DFT results

Within GGA-PBEsol, BeCdGe2P4 (I-4, tetragonal) is found to have a heat of formation of -0.15 eV/atom. RuPt4 (I4/m, tetragonal) was studied in r²SCAN, where its heat of formation equals 0.01 eV/atom. Within GGA-PBEsol, GeSi4C4Sn (P3m1, trigonal) is found to have a heat of formation of 0.23 eV/atom. Pb3SnO6 (R-3, rhombohedral) was studied in TM (remark: doubtful: it includes the strain energy of another functional's geometry), where its heat of formation equals -1.32 eV/atom.